Simulation summary

Within PBEsol, ZrAl₂BaO₆ (R32) is found to have a hole effective mass m_h* harmonically averaged over directions of 1.040 m0.
Within LAK, cassiterite (tin dioxide) (ε_biax = +0.5% in the (001) plane) is found to have a hole effective mass m_h* harmonically averaged over directions of 1.511 m0.
GeSi₃C₃Sn (P3m1) (P = 6 GPa) was studied in r2SCAN, where its a-axis lattice constant equals 3.331 Å, its cell length c equals 11.28 Å, its crystal density equals 4.776 g cm⁻³, its average nearest-neighbor distance equals 1.968 Å, its shortest center-to-vertex distance in the C coordination polyhedron equals 1.837 Å and its first-shell C bond distance (max.) equals 2.200 Å.
VHf₃O₈ (C2/m) ([010] axis strained uniaxially by +3%) was studied in PBEsol, where its magnetic moment per atom equals 0.08 μB/atom.
Within PBEsol, ordered Mg₀.₂₅Zn₀.₇₅O (P3m1) (ε_biax = +1% in the (0001) plane) (remark: doubtful) is found to have a low-frequency dielectric constant of 9.0.
TiSiC₂ (P-6m2) was studied in LDA, where its enthalpy of formation equals 0.27 eV per atom.
Al3As2PO12 (C2) (+1.6% uniaxial strain along [001]) was studied in HSEsol, where its theoretical E_gap equals 5.91 eV.
NiFeB₂ (Amm2) was studied in TPSS, where its magnetic moment per atom equals 0.31 μB/atom.